Simulation summary

Task: estimate the ωB97X-D3(BJ) result for gaseous Cu(allyl)⁻ (doublet, anion of: (allyl)copper).
Answer: Hirshfeld charge of the copper atom -0.38 e, Hirshfeld charge of the allyl group -0.62 e, Hirshfeld spin on Cu 0.86 and Hirshfeld spin density on the allyl ligand 0.14